Calculated properties

NbO2 (space group C2/m), -4.5% uniaxial strain along [001], other dimensions held by PET-OMAD-S (machine-learned potential) -> total energy per atom referenced to zero strain 23.78 meV/atom, σ_uniaxial (tensile > 0) -13.32 GPa
WZrCo2O8 (space group Amm2) by r2SCAN+rVV10 (remark: not the ground state) -> largest on-site spin moment 2.789 μB
AgLaOTe (space group P3m1) by r2SCAN+D3(BJ)-ATM -> atomic volume 25.7 Å³ per atom
NbTaN2 (space group Pmma) by PBE -> density of states within about 0.2 eV of the Fermi energy 0.191 states/eV per atom
Sr2FeTaO6 (space group P4/mmm), +1.6% uniaxial strain along [100] by r2SCAN -> density of states within about 0.2 eV of the Fermi energy 0.136 states/eV per atom, degree of spin polarisation around EF -65.82 %, largest on-site spin moment 4.013 μB, total energy per atom referenced to zero strain 2.947 meV/atom, σ_uniaxial (tensile > 0) 4.698 GPa
AlSc3N4 (space group Pmmm) by PET-MAD-S 1.6 (machine-learned potential) -> atomic volume 10.6 Å³ per atom
SbB3N4 (space group Pmm2) by LDA -> atomic volume 12.4 Å³ per atom
GaAl2NSb2 (space group Imm2) by PBE -> density ρ 4.724 g cm⁻³, ⟨dNN⟩ 2.198 Å, unit-cell edge length a 4.014 Å, unit cell dimension b 12.09 Å, c lattice constant 5.522 Å, average nearest-neighbor distance at the 4-coordinate Sb site 2.681 Å
GeSn4 (space group R-3m) by GFN1-xTB (tight binding) -> VRH shear modulus G 18.31 GPa, modulus of elasticity (Hill average) 49.87 GPa, second-order elastic constant C11 86.11 GPa, second-order elastic constant C12 46.40 GPa, second-order elastic constant C13 45.81 GPa, second-order elastic constant C33 91.94 GPa
NiCo2Ge6 (space group P-3m1), at 3 GPa by LDA -> atomic volume 14.0 Å³ per atom
fluorite-type CoSi2, +0.5% uniaxial strain along [111] by PET-OMAD-S (machine-learned potential) -> lowest optical-branch frequency at the BZ center (negative for an imaginary mode) 327.4 cm^-1
Sn6Cu5Co (space group R-3) by PBE -> density of states within about 0.4 eV of the Fermi energy 0.457 states/eV per atom
MoW2GeSi5 (space group Cm) by LAK -> density of states within about 0.2 eV of the Fermi energy 0.067 states/eV per atom
In4SeS3 (space group P3m1) by LDA -> atomic volume 25.7 Å³ per atom
In8PAs7 (space group I-42m), +0.75% biaxial strain in the (110) plane by MACE-MPA-0 (machine-learned potential) -> atomic volume 29.5 Å³ per atom
Ba2NbSnO6 (space group P4/mmm) by MACE-MPA-0 (machine-learned potential) -> lowest optical-branch frequency at the BZ center (negative for an imaginary mode) 72.46 cm^-1
VNbO4 (space group Pmn2_1), +1.5% uniaxial strain along [010] by PBEsol -> density of states within about 0.4 eV of the Fermi energy 0.441 states/eV per atom, degree of spin polarisation around EF 64.70 %, largest on-site spin moment 1.595 μB, total energy per atom referenced to zero strain 0.972 meV/atom, σ_uniaxial (tensile > 0) 2.001 GPa
Zn2SSe (space group R3m), -0.8% uniaxial strain along [0001] by revPBE -> calculated band gap 1.69 eV
VWO4 (space group I-4m2), started as Imm2 by PET-OMat-S (machine-learned potential) -> atomic volume 12.7 Å³ per atom
Co4Mn3WP4 (space group Pm), +2.25% biaxial strain in the (100) plane by SevenNet-0 (machine-learned potential) -> atomic volume 11.7 Å³ per atom
Al3GaZn6O12 (space group Cm) by mBJ -> harmonic mean of the directional hole effective masses 1.806 m_e
Al3PAs2 (space group I-4m2) by HSE06@PBE -> calculated Eg^dir 2.517 eV
La2Zr2O7 (space group Fd-3m), -3% uniaxial strain along [110] by PET-MAD-S 1.6 (machine-learned potential) -> total energy per atom referenced to zero strain 9.575 meV/atom, σ_uniaxial (tensile > 0) -7.185 GPa
ScH2F (space group P4/mmm) by PW91 -> second-order elastic constant C13 8.58 GPa, second-order elastic constant C33 264.6 GPa, second-order elastic constant C44 13.88 GPa, polycrystalline Poisson's ratio ν (Hill average) 0.292, longitudinal wave velocity of the polycrystalline aggregate 7.245 km s⁻¹, polycrystalline shear wave velocity 3.925 km s⁻¹